low-density a-InGaZnO4 (ρ = 5.53 g/cm³), In atom (neighbours O at 2.07, 2.07, 2.08 and 2.10 Å; nearest metal Zn at 3.09 Å; 2.3 Å from the defect) at an O vacancy holding one H (charge 0; as H on metal; the missing O was bonded to 3 In and 1 Ga; nearest metals In at 1.9 Å, Zn at 2.1 Å, In at 2.3 Å, Ga at 3.0 Å and Ga at 3.5 Å) by LAK on r2SCAN geometries (remark: not checked against measurements; a learned potential made the glass; the isotropic part lacks core polarization; this form is never the stable one in HSE06) => Fermi contact term for ¹¹⁵In 400 MHz, A_min(¹¹⁵In) (hyperfine principal value of smallest magnitude) 390 MHz, ¹¹⁵In hyperfine interaction along the principal axis of second-strongest coupling 393 MHz, ¹¹⁵In hyperfine coupling tensor principal component (largest in magnitude) 417 MHz